Simulation summary

DFT (r2SCAN) gives CoCeB4 [P4/mmm] a net spin moment of 0.08 μB/atom. DFT (r2SCAN) gives ilmenite-type lithium metaarsenate [R-3] a net spin moment of 0.00 μB/atom. DFT (r2SCAN) gives Co4Mn4C [I4/mmm] a net spin moment of 2.02 μB/atom. DFT (r2SCAN) gives LiGdCl2 [P63/mmc] a net spin moment of 0.00 μB/atom. DFT (PBEsol) predicts that Ga6FeLa2 [Fm-3m] has a net spin moment of 0.22 μB/atom. DFT (r2SCAN) gives tetragonal triiron boride [I-4] a net spin moment of 1.82 μB/atom. DFT (r2SCAN) gives Pd6SiB [Pmc21] a net spin moment of 0.00 μB/atom. r2SCAN+rVV10 predicts that GeNb2O7 [Pnma] has a net spin moment of 0.00 μB/atom. DFT (r2SCAN) predicts that Ga5Cu2O2N [Pmm2] has a net spin moment of 0.00 μB/atom. r2SCAN+rVV10 predicts that SrSeS2 [P-421m] has a net spin moment of 0.00 μB/atom. DFT (r2SCAN) predicts that Mo4Ir5Ge [P4/mmm] has a net spin moment of 0.00 μB/atom. r2SCAN+rVV10 predicts that SiSe3 [P21/c] has a net spin moment of 0.00 μB/atom.